First-principles data

cubic yttrium oxide, zirconium substituting for yttrium, on the Y site with 6 O neighbours at a mean 2.28 Å, net spin 1 μB at charge 0 and 0 μB at charge -1, in a metastable form at charge 0; DD-r2SCAN; total mass-weighted distortion ΔQ (0/-1) 3.13 amu^½ Å; largest atom displacement on changing charge state, 0/-1 0.30 Å
amorphous oxide of Ga and Zn in the atomic ratio 1:1, Ga atom (bonded to 4 O; 3.62 Å from the defect) at an O vacancy holding one H (charge -1; as H on metal; the missing O was bonded to 1 Ga and 3 Zn; nearest metals Zn at 1.7 Å, Zn at 1.9 Å, Ga at 2.2 Å, Zn at 2.6 Å and Ga at 3.2 Å); LAK on r2SCAN geometries (remark: such values missed their lab check; a learned potential made the glass; metals trap two of the electrons); C_Q (e²qQ/h) of ⁷¹Ga 16.9 MHz
aqueous oxidation of the Si-C bond in Si(OH)2F-CH2SiH3, a cluster model of SiC or SiCO, by H2O2 with F⁻, 3 further explicit waters, etchant at 1 mol/L, its parts already together, multistep oxidation; ωB97M-V/SMD//B3LYP-D4 (remark: this method missed its lab check; the change with temperature is unreliable; probably too high, as this functional overestimates saddles with a long O-O bond); activation free energy at 80 °C (largest rise from the reactants or any earlier minimum) 152.1 kJ/mol; log10 k (Eyring, per bond, k in s⁻¹, 80 °C, 1 M preassociated etchant) -9.6
adlayer of RuCp on Al/Ru-terminated RuAl(110), 1.01 nm² cell; r2SCAN+rVV10//rev-vdW-DF2 (remark: not checked against measurements; the slab's lower magnetic state isn't used); mean reaction energy per adsorbate for forming the adlayer from Ru(s), CH4(g) and H2(g), at 1.0 nm⁻² 5.46 eV; mean reaction energy per adsorbate for forming the adlayer from Ru(s), CH4(g) and H2(g), at 2.0 nm⁻² 5.51 eV; mean reaction energy per adsorbate for forming the adlayer from Ru(s), CH4(g) and H2(g), at 3.0 nm⁻² 5.61 eV; mean reaction energy per adsorbate for forming the adlayer from Ru(s), CH4(g) and H2(g), at 3.9 nm⁻² 5.58 eV
MgO (Fm-3m), Ni on Mg's site, charge -1, spin 1/2, about D2h symmetry, nucleus: Mg with 6 O at 1.99 to 2.12 Å, 4.23 Å from the atom with the most spin, mean of 2 alike; DD-PBE0 on HSE06 geometries (remark: the isotropic part lacks core polarization); A_iso(²⁵Mg) -0.47 MHz; axial component b of the ²⁵Mg hyperfine tensor (A∥ = A_iso + 2b) -0.10 MHz
interstitially incorporated W in amorphous Zr2Al2O7, charge 0, mean over cells; r²SCAN (remark: a learned potential made the glass); Bader charge on the tungsten (W) atom at the migration transition state 0.81 e; transition-state total magnetic moment for migration 1 μ_B; distance from W to its nearest atom at the transition state of migration 1.92 Å; E_strain(TS) of the amorphous host, migration 6.44 eV
polar orthorhombic HfO2 (space group 29) with cation-site Sc at 12.5% and compensating O vacancies on 3.12% of the O sublattice, (001) film at 0% biaxial strain, one quasi-random Hf28Sc4O62 cell, uniform polarization reversal with the polar and spacer layers swapping roles; GGA-PBEsol (remark: the same calculation in r2SCAN+rVV10 missed its lab check; real films switch at far lower fields); intrinsic switching field from the maximum slope of the energy path, forward 10.9 MV/cm; Ec (intrinsic, max. path slope, backward) 12.9 MV/cm
an extra Ir atom in amorphous SrTiO3, charge -1, mean over cells' lowest sites; r²SCAN (remark: this method missed its lab check; a learned potential made the glass); shortest Ir–X distance (X = any atom) 1.96 Å
Hf(MeCp)2(CH3) adsorbed on Hf/N-terminated HfN(100); r2SCAN+rVV10//rev-vdW-DF2 (remark: the same calculation in rev-vdW-DF2 missed its lab check); formation energy E_f with respect to solid hafnium and gaseous CH4 and H2 11.01 eV
Si vacancy defect near the (001) Si/HfSiO4 interface, 1.8 Å into the Si from interface 1, the upper (001) face of Si against HfSiO4, at a site bonded to 4 Si, Fermi level at the VBM of Si, against Si; HSE (remark: one site in one model; the defect moves or rebonds away from this site; not checked against measurements); ΔHf (q = +1) 2.27 eV
(V_S + 2H) defect near the interface of amorphous HfO2 with a MoS2 monolayer, 1.5 Å into the monolayer MoS2 from interface 1; TASK (remark: one site in one model; one charge is only metastable; the passivant doesn't stay bonded at the defect; its depth differs with its charge; the same calculation in HSE06 missed its lab check); thermodynamic charge transition level ε(+3/+2) relative to the valence band maximum of monolayer MoS2 -0.02 eV
β-Si3N4 (0001) surface with NH2 and NH coverages of 6.0 and 6.0 nm⁻², loaded with 2.7 nm⁻² HCl, one impact of a neutral 25 eV Ar atom, incident along the normal, on a line that passes 1.67 Å from Cl 1.9 Å above the top and 1.51 Å from H 0.5 Å above the top, slab at 0 K, at the moment of the greatest force on the projectile; r2SCAN molecular dynamics (remark: one trajectory, not a mean); instantaneous force on the projectile 12.7 eV/Å; projectile distance to the closest hydrogen atom 1.82 Å; projectile position along the inward surface normal, with the highest host atom as zero 0.14 Å; projectile kinetic energy 9.88 eV